With MACE-MPA-0 (machine-learned potential), we obtain for ordered Si0.5Sn0.5 (space group C2/c) (+0.5% biaxial strain in the (001) plane) an E_strained − E_unstrained of 0.310 meV per atom and an average in-plane stress (tensile positive) of 0.364 GPa. Calculations on Ge3Si (space group P-6m2) (+2% uniaxial strain along [0001], other dimensions held) with GGA-PBEsol yield an E_strained − E_unstrained of 4.445 meV per atom and an applied uniaxial stress (σ > 0 for tension) of 3.212 GPa. With rigid-ion Morse (force field), we obtain for the lithium aluminum tin oxide LiAlSn2O6 (space group R3) (+2.4% biaxial strain in the (0001) plane) an E_strained − E_unstrained of 13.49 meV per atom and an average in-plane stress (tensile positive) of 8.316 GPa. With GGA-PBE, we obtain for the indium gallium aluminum selenide In2GaAlSe6 (space group R3) (-1% uniaxial strain along [11-20]) an E_strained − E_unstrained of 0.501 meV per atom and an applied uniaxial stress (σ > 0 for tension) of -0.645 GPa. With PET-OMat-S (machine-learned potential), we obtain for Ni4SiGe3 (space group Pm) (+1.2% shear strain between [001] and [100]) an E_strained − E_unstrained of 0.598 meV per atom and a shearing stress of 1.219 GPa. Calculations on alpha-AlLiO2 (space group R-3m) (-1.2% biaxial strain in the (0001) plane) with PBEsol+D3 yield an E_strained − E_unstrained of 3.672 meV per atom and an average in-plane stress (tensile positive) of -6.338 GPa. With GGA-PBE, we obtain for cubic AlN (space group F-43m) (+2.25% biaxial strain in the (111) plane) an E_strained − E_unstrained of 15.45 meV per atom and an average in-plane stress (tensile positive) of 9.907 GPa. With SevenNet-l3i5 (machine-learned potential), we obtain for GeSi2Sn3 (space group P3m1) (-1% biaxial strain in the (10-10) plane) an E_strained − E_unstrained of 1.588 meV per atom and an average in-plane stress (tensile positive) of -0.896 GPa. With PET-OMat-S (machine-learned potential), we obtain for CoNiAl2 intermetallic (space group Cmmm) (-0.5% biaxial strain in the (001) plane) an E_strained − E_unstrained of 0.292 meV per atom and an average in-plane stress (tensile positive) of -0.775 GPa. Calculations on LiH (space group Fm-3m) (-3.6% biaxial strain in the (111) plane, other dimensions held) with GGA-PBE yield an E_strained − E_unstrained of 7.494 meV per atom and an average in-plane stress (tensile positive) of -4.456 GPa. With MACE-MPA-0 (machine-learned potential), we obtain for Cu3Sn intermetallic (space group Pmmn) (-0.8% biaxial strain in the (001) plane) an E_strained − E_unstrained of 0.784 meV per atom and an average in-plane stress (tensile positive) of -1.098 GPa. Calculations on NbMo intermetallic (space group Cmmm) (-3% biaxial strain in the (001) plane) with MACE-MPA-0 (machine-learned potential) yield an E_strained − E_unstrained of 34.23 meV per atom and an average in-plane stress (tensile positive) of -11.51 GPa. With GGA-PBE, we obtain for O5SiZn3 (space group P4/nmm) (-1% biaxial strain in the (001) plane) an E_strained − E_unstrained of 1.509 meV per atom and an average in-plane stress (tensile positive) of -2.056 GPa. Calculations on a freestanding sheet of gallium selenide GaSe (+4% biaxial strain in its plane) with r²SCAN yield an E_strained − E_unstrained of 27.43 meV per atom and an avg. in-plane σ2D (tension > 0) of 3.384 N/m. With PBE+D3(BJ), we obtain for HfS3Se5Sn3 (space group Pm) (-2.25% biaxial strain in the (001) plane, other dimensions held) an E_strained − E_unstrained of 11.44 meV per atom and an average in-plane stress (tensile positive) of -3.432 GPa. Calculations on Ru3Co2Ga5 intermetallic (space group R-3m) (-1.5% biaxial strain in the (0001) plane) with SevenNet-0 (machine-learned potential) yield an E_strained − E_unstrained of 5.294 meV per atom and an average in-plane stress (tensile positive) of -4.214 GPa. With optB88-vdW, we obtain for P2Se5 (space group Fdd2) (+2.4% biaxial strain in the (100) plane) an E_strained − E_unstrained of 2.122 meV per atom and an average in-plane stress (tensile positive) of 0.447 GPa. Calculations on O2Si (space group P6_422) (-1% uniaxial strain along [11-20]) with Tersoff (force field) yield an E_strained − E_unstrained of 0.380 meV per atom and an applied uniaxial stress (σ > 0 for tension) of -0.841 GPa. Calculations on ordered In1.5Al0.5O3 (space group R3) (+1.6% biaxial strain in the (0001) plane, other dimensions held) with DFT-LDA (remark: doubtful) yield an E_strained − E_unstrained of 8.249 meV per atom. Calculations on Cu2O10Se2Tl (space group C2/m) (+1.5% biaxial strain in the (001) plane) with GGA-PBEsol (remark: doubtful) yield an E_strained − E_unstrained of 0.119 meV per atom and an average in-plane stress (tensile positive) of 0.585 GPa. Calculations on the platinum thallium sulfide Pt2TlS3 (space group P-3m1) (+1.5% biaxial strain in the (0001) plane, other dimensions held) with SevenNet-l3i5 (machine-learned potential) yield an E_strained − E_unstrained of 3.445 meV per atom and an average in-plane stress (tensile positive) of 1.528 GPa. Calculations on HfSSe (space group P3m1) (-3% uniaxial strain along [0001]) with DFT-LDA yield an E_strained − E_unstrained of 4.230 meV per atom and an applied uniaxial stress (σ > 0 for tension) of -1.829 GPa. Calculations on the titanium molybdenum nitride TiMoN2 (space group P-6m2) (-1.5% biaxial strain in the (0001) plane, other dimensions held) with PET-MAD-S 1.6 (machine-learned potential) yield an E_strained − E_unstrained of 8.664 meV per atom and an average in-plane stress (tensile positive) of -9.705 GPa. Calculations on Ag6SiMoO8 (space group R3) (+1.5% biaxial strain in the (10-10) plane) with GGA-PBE yield an E_strained − E_unstrained of 1.083 meV per atom and an average in-plane stress (tensile positive) of 0.808 GPa.